First-principles data

[r2SCAN+rVV10] amorphous TiO2 surface with an OH density of 4.1 nm⁻² and chemisorbed O-MoO2(acac)* formed when MoO2(acac)2 reacts at O-H* and releases Hacac, reaction MoO2(acac)* + H2 → MoHO2* + Hacac, 1.46 nm² cell (remark: one patch of a glass that a learned potential made; the precursor's own reaction is doubtful): Mo–H bond length of the newly formed bond in the product = 1.72 Å
[r2SCAN+rVV10] hydroxylated monoclinic ZrO2(-111), with 4.5 bridging OH per nm², carrying the product of O-H* + Mo(NMe2)4 → O-Mo(NMe2)3* + HNMe2, reaction Mo(NMe2)3* + H2 → MoH(NMe2)2* + HNMe2 (with further changes of bonds), 1.33 nm² cell (remark: other bonds change too; the precursor's own reaction is doubtful): Mo–H bond length of the newly formed bond in the product = 1.78 Å
[r2SCAN+rVV10] amorphous WO3 with 4.1 OH per nm² (a model of tungsten's native oxide), carrying the product of O-H* + MoOCl4 → O-MoOCl3* + HCl, reaction MoOCl3* + H2 → MoHOCl2* + HCl, 1.46 nm² cell (remark: one patch of a glass that a learned potential made; the precursor's own reaction is doubtful; the reference surface relaxed to a lower form): Mo–H bond length of the newly formed bond in the product = 1.66 Å
[r2SCAN+rVV10] Si(100)-(2×1), with one H on each dimer atom, carrying the product of Si-H* + MoO2Cl2 → Si-MoO2Cl* + HCl (with one of its O inserted into a bond of the surface), reaction MoOCl(μ-O)* + H2 → MoHO(μ-O)* + HCl, 1.18 nm² cell (remark: the precursor's own reaction is doubtful): Mo–H bond length of the newly formed bond in the product = 1.73 Å
[r2SCAN+rVV10] wurtzite CoO(0001) with 5.7 bridging OH per nm² (a model of cobalt's native oxide), carrying the product of MoOF4 → MoOF3* + F*, reaction MoOF3* + H2 → MoHOF2* + HF, 1.40 nm² cell (remark: the precursor's own reaction is doubtful): Mo–H bond length of the newly formed bond in the product = 1.69 Å
[r2SCAN+rVV10] disordered RuO2 layer on Ru(0001), with 3.8 OH per nm² (a model of ruthenium's native oxide), carrying the product of O-H* + Mo(NMe2)4 → O-Mo(NMe2)3* + HNMe2, reaction Mo(NMe2)3* + H2 → MoH(NMe2)2* + HNMe2, 1.57 nm² cell (remark: one patch of a glass that a learned potential made; the precursor's own reaction is doubtful): Mo–H bond length of the newly formed bond in the product = 1.70 Å
[r2SCAN+rVV10] amorphous HfO2 with 6.7 OH per nm², carrying the product of O-H* + MoO2Br2 → O-MoO2Br* + HBr, reaction MoO2Br* + H2 → MoHO2* + HBr, 1.19 nm² cell (remark: one patch of a glass that a learned potential made): Mo–H bond length of the newly formed bond in the product = 1.76 Å
[r2SCAN+rVV10] TiN(111), with a full layer of O in the places of the next N, and H on one O in three, carrying the product of O-H* + Mo(NMe2)4 → O-Mo(NMe2)3* + HNMe2, reaction Mo(NMe2)3* + H2 → MoH(NMe2)2* + HNMe2, 0.93 nm² cell (remark: the precursor's own reaction is doubtful): Mo–H bond length of the newly formed bond in the product = 1.75 Å
[r2SCAN+rVV10] product state of O-H* + Mo(PhEt)2 → O-Mo(PhEt)(PhEt·H)* on a-Ta2O5 at 4.7 OH nm⁻², reaction Mo(PhEt)(PhEt·H)* + H2 → MoH(PhEt)* + PhEt·H2, 1.27 nm² cell (remark: one patch of a glass that a learned potential made; the precursor's own reaction is doubtful; the reference surface isn't in its lowest form; the slab has a lower form; the surface rearranged as it relaxed): Mo–H bond length of the newly formed bond in the product = 1.75 Å
[r2SCAN+rVV10] model native oxide of copper, Cu2O(100) with 5.6 bridging OH per nm², holding the surface product of O-H* + MoOCl4 → O-MoOCl3* + HCl, reaction MoOCl3* + H2 → MoHOCl2* + HCl, 1.43 nm² cell (remark: the precursor's own reaction is doubtful): Mo–H bond length of the newly formed bond in the product = 1.70 Å